{"compound": "HfSiO4", "space_group": "I41/amd", "system": "P on Si's site next to Si on Hf's site, charge -1, C1 symmetry", "method": "PBEsol at r2SCAN's lattice", "average distance between the defect P atom and 4 neighboring O atoms [angstrom]": 1.549}